PET-OMat-S (machine-learned potential) run on BiBaSe3 (C2/m) finished: modulus of rigidity (Hill average) = 10.02 GPa, Hill-averaged Young's modulus = 26.17 GPa, Hill-averaged Poisson ratio = 0.305, polycrystalline P-wave velocity = 2.578 km s⁻¹, isotropic aggregate VS = 1.365 km s⁻¹, elastic Debye temperature θD = 137.6 K
PET-OMAD-S (machine-learned potential) run on ordered In1.5Ga1.5AsBi2 (Pmm2) finished: modulus of rigidity (Hill average) = 17.43 GPa, Hill-averaged Young's modulus = 46.00 GPa, Hill-averaged Poisson ratio = 0.320, polycrystalline P-wave velocity = 3.113 km s⁻¹, isotropic aggregate VS = 1.602 km s⁻¹, elastic Debye temperature θD = 169.4 K
SevenNet-0 (machine-learned potential) run on Sr2ZrTiO6 (C2/m) finished: modulus of rigidity (Hill average) = 70.26 GPa, Hill-averaged Young's modulus = 183.5 GPa, Hill-averaged Poisson ratio = 0.306, polycrystalline P-wave velocity = 7.002 km s⁻¹, isotropic aggregate VS = 3.705 km s⁻¹, elastic Debye temperature θD = 520.2 K
PET-OMat-S (machine-learned potential) run on MnPt3Fe2 (C2/m) (remark: not the ground state) finished: modulus of rigidity (Hill average) = 69.97 GPa, Hill-averaged Young's modulus = 183.8 GPa, Hill-averaged Poisson ratio = 0.313, polycrystalline P-wave velocity = 4.208 km s⁻¹, isotropic aggregate VS = 2.193 km s⁻¹, elastic Debye temperature θD = 301.0 K
LDA run on ordered Hg0.5Zn0.5Se (Pmc21) finished: modulus of rigidity (Hill average) = 20.41 GPa, Hill-averaged Young's modulus = 55.25 GPa, Hill-averaged Poisson ratio = 0.353, polycrystalline P-wave velocity = 3.555 km s⁻¹, isotropic aggregate VS = 1.694 km s⁻¹, elastic Debye temperature θD = 194.7 K
SevenNet-0 (machine-learned potential) run on AgLaZnIn2 (I4mm) finished: modulus of rigidity (Hill average) = 13.74 GPa, Hill-averaged Young's modulus = 38.20 GPa, single-crystal elastic constant C11 = 69.50 GPa, single-crystal elastic constant C12 = 43.11 GPa, single-crystal elastic constant C13 = 55.20 GPa, single-crystal elastic constant C33 = 94.52 GPa
PET-MAD-S 1.6 (machine-learned potential) run on LaPdAsF (P4/nmm) (remark: doubtful: it relaxed to a cell whose proportions differ from the given one's by over 8%) finished: modulus of rigidity (Hill average) = 38.50 GPa, Hill-averaged Young's modulus = 101.9 GPa, single-crystal elastic constant C11 = 167.0 GPa, single-crystal elastic constant C12 = 70.89 GPa, single-crystal elastic constant C13 = 81.23 GPa, single-crystal elastic constant C33 = 98.36 GPa
SevenNet-l3i5+D3(BJ) (machine-learned potential) run on ScAuO (P4/nmm) (remark: doubtful: it relaxed to a cell whose proportions differ from the given one's by over 8%) finished: modulus of rigidity (Hill average) = 23.22 GPa, Hill-averaged Young's modulus = 64.67 GPa, single-crystal elastic constant C11 = 154.4 GPa, single-crystal elastic constant C12 = 108.1 GPa, single-crystal elastic constant C13 = 65.12 GPa, single-crystal elastic constant C33 = 131.6 GPa
PET-OMAD-S (machine-learned potential) run on Sc2AlN3 (P21/m) finished: modulus of rigidity (Hill average) = 152.8 GPa, Hill-averaged Young's modulus = 370.6 GPa, Hill-averaged Poisson ratio = 0.213, polycrystalline P-wave velocity = 9.865 km s⁻¹, isotropic aggregate VS = 5.960 km s⁻¹, elastic Debye temperature θD = 903.8 K
PBEsol run on Li2CdPbO4 (I-42m) finished: modulus of rigidity (Hill average) = 21.44 GPa, Hill-averaged Young's modulus = 57.38 GPa, single-crystal elastic constant C11 = 158.0 GPa, single-crystal elastic constant C12 = 71.41 GPa, single-crystal elastic constant C13 = 60.29 GPa
PET-OMAD-S (machine-learned potential) run on ordered Sn0.5Ge0.5Pb2 (P3m1) finished: modulus of rigidity (Hill average) = 10.83 GPa, Hill-averaged Young's modulus = 29.34 GPa, single-crystal elastic constant C11 = 48.21 GPa, single-crystal elastic constant C12 = 26.36 GPa, single-crystal elastic constant C13 = 24.71 GPa, single-crystal elastic constant C33 = 56.67 GPa
PET-OMat-S (machine-learned potential) run on SrNiCuGa (R3m) finished: modulus of rigidity (Hill average) = 26.14 GPa, Hill-averaged Young's modulus = 68.36 GPa, single-crystal elastic constant C11 = 137.8 GPa, single-crystal elastic constant C12 = 63.30 GPa, single-crystal elastic constant C13 = 17.72 GPa, single-crystal elastic constant C33 = 88.40 GPa
EAM (force field) run on TaW3 (Cmcm) finished: modulus of rigidity (Hill average) = 130.0 GPa, Hill-averaged Young's modulus = 337.1 GPa, Hill-averaged Poisson ratio = 0.296, polycrystalline P-wave velocity = 4.906 km s⁻¹, isotropic aggregate VS = 2.640 km s⁻¹, elastic Debye temperature θD = 346.1 K
SevenNet-0 (machine-learned potential) run on In4CdP4Se (R3m) finished: modulus of rigidity (Hill average) = 24.26 GPa, Hill-averaged Young's modulus = 63.27 GPa, single-crystal elastic constant C11 = 90.74 GPa, single-crystal elastic constant C12 = 36.06 GPa, single-crystal elastic constant C13 = 33.89 GPa, single-crystal elastic constant C33 = 94.77 GPa
PET-OMat-S (machine-learned potential) run on SrAgZnGa (R3m) finished: modulus of rigidity (Hill average) = 17.78 GPa, Hill-averaged Young's modulus = 46.38 GPa, single-crystal elastic constant C11 = 86.33 GPa, single-crystal elastic constant C12 = 37.62 GPa, single-crystal elastic constant C13 = 14.93 GPa, single-crystal elastic constant C33 = 60.64 GPa
PET-OMAD-S (machine-learned potential) run on Al2Se3 (Imm2) finished: modulus of rigidity (Hill average) = 22.14 GPa, Hill-averaged Young's modulus = 52.88 GPa, Hill-averaged Poisson ratio = 0.194, polycrystalline P-wave velocity = 3.848 km s⁻¹, isotropic aggregate VS = 2.371 km s⁻¹, elastic Debye temperature θD = 268.0 K
MACE-MPA-0 (machine-learned potential) run on Y2Au3Zn (R-3m) finished: modulus of rigidity (Hill average) = 25.35 GPa, Hill-averaged Young's modulus = 68.60 GPa, single-crystal elastic constant C11 = 114.6 GPa, single-crystal elastic constant C12 = 61.00 GPa, single-crystal elastic constant C13 = 54.93 GPa, single-crystal elastic constant C33 = 128.7 GPa
PBEsol0 run on InFeF6 (P-1) finished: modulus of rigidity (Hill average) = 27.41 GPa, Hill-averaged Young's modulus = 52.98 GPa, largest on-site spin moment = 4.268 Bohr magnetons, Hill-averaged Poisson ratio = -0.033, polycrystalline P-wave velocity = 3.575 km s⁻¹, isotropic aggregate VS = 2.569 km s⁻¹
MACE-MPA-0 (machine-learned potential) run on InAgGeO4 (I-4) finished: modulus of rigidity (Hill average) = 16.91 GPa, Hill-averaged Young's modulus = 46.16 GPa, single-crystal elastic constant C11 = 80.24 GPa, single-crystal elastic constant C12 = 47.30 GPa, single-crystal elastic constant C13 = 49.66 GPa, single-crystal elastic constant C33 = 63.82 GPa
PET-OMat-S+D3(BJ) (machine-learned potential) run on ordered CdS0.75Te0.25 (Pm) finished: modulus of rigidity (Hill average) = 14.03 GPa, Hill-averaged Young's modulus = 38.65 GPa, highest zone-center phonon frequency of the computed cell = 283.5 cm-1, Hill-averaged Poisson ratio = 0.378, polycrystalline P-wave velocity = 3.739 km s⁻¹, isotropic aggregate VS = 1.657 km s⁻¹
SevenNet-l3i5 (machine-learned potential) run on In3Ir2Ti3 (P-62m) finished: modulus of rigidity (Hill average) = 26.08 GPa, Hill-averaged Young's modulus = 72.66 GPa, single-crystal elastic constant C11 = 155.0 GPa, single-crystal elastic constant C12 = 113.0 GPa, single-crystal elastic constant C13 = 87.70 GPa, single-crystal elastic constant C33 = 138.8 GPa
MACE-MPA-0 (machine-learned potential) run on ordered Co2Hf0.5Zr0.5Si2 (Cmmm) finished: modulus of rigidity (Hill average) = 101.0 GPa, Hill-averaged Young's modulus = 257.1 GPa, Hill-averaged Poisson ratio = 0.273, polycrystalline P-wave velocity = 6.534 km s⁻¹, isotropic aggregate VS = 3.649 km s⁻¹, elastic Debye temperature θD = 507.6 K
SevenNet-l3i5 (machine-learned potential) run on PtLaCa (Cmcm) finished: modulus of rigidity (Hill average) = 11.69 GPa, Hill-averaged Young's modulus = 31.88 GPa, Hill-averaged Poisson ratio = 0.364, polycrystalline P-wave velocity = 2.863 km s⁻¹, isotropic aggregate VS = 1.324 km s⁻¹, elastic Debye temperature θD = 141.2 K
PET-MAD-S 1.6 (machine-learned potential) run on Si2Se3O (C2) finished: modulus of rigidity (Hill average) = 22.76 GPa, Hill-averaged Young's modulus = 54.30 GPa, highest zone-center phonon frequency of the computed cell = 922.9 cm-1, Hill-averaged Poisson ratio = 0.193, polycrystalline P-wave velocity = 4.089 km s⁻¹, isotropic aggregate VS = 2.523 km s⁻¹